| Formula | Space group | Functional | V/N [Å³/atom] |
|---|---|---|---|
| Ca₂SiTe₄ | I4̄2m, no. 121 | DFT (PBEsol) | 38.9 |
| CaIr₂SiSn | I4mm, no. 107 | LAK | 19.5 |
| TiSi₄C₅ | I4̄, no. 82 | r2SCAN meta-GGA | 10.9 |
| AlNaH₂ | Cmcm, no. 63 | PET-OMat-S (machine-learned potential) | 15.9 |